Formula; System; Functional; Remark; Result
reaction Ru(chd)(CO)3* → Ru(cyclo[CH2CHCHCHCHCH])(CO)3* + H* on Ru(10-11); chd: 1,3-cyclohexadiene; optB88-vdW//rev-vdW-DF2; "this method puts whole depositions too far uphill; an adsorbate's ring lies on the surface, and has nearly left its metal"; energy of reaction with all species adsorbed separately -0.80 eV
TiN(111) (1 ML NH on the next-layer N sites); "band of the antisymmetric Ti-N stretch of NH bonded to three Ti (mixed with the antisymmetric Ti-N stretch of N bonded to Mo and three Ti; 13 modes per cell) at the reacting site after the step N-H* + MoO2Cl2 → N-MoO2Cl* + HCl, in-plane cell area of 0.9 nm²"; r²SCAN+rVV10; "such values missed their lab check in r2SCAN+rVV10; an idealized termination; the product may have lower forms; less sure, as it couples to atoms that were held"; "ω_harm (lowest mode of the band) 413 cm-1; ω_harm (highest mode of the band) 486 cm-1"
antipolar orthorhombic Pbca HfO2 with a lanthanum cation fraction of 6.25% and a compensating oxygen-vacancy concentration of 1.56% of O sites; film constrained in plane to the (111) net of the polar phase, biaxially strained by -1%, own lowest-energy orientation, alloy modeled by one Hf30La2O63 SQS; DFT-r2SCAN; not checked against measurements; calculated bandgap energy (counting any defect levels) 4.10 eV
uncoated GaN(10-10) substrate; ordered monolayer of the carboxylic acid C19H38O2 (R-COOH → RCOO* + H*, R = octadecyl, H* on a surface anion), surface density 3.04 molecules per nm², 1 in each cell; rev-vdW-DF2; this kind of calculation missed its lab check; monolayer thickness (top atom of the uncoated surface to top atom of the molecules, excluding H) 14.7 angstrom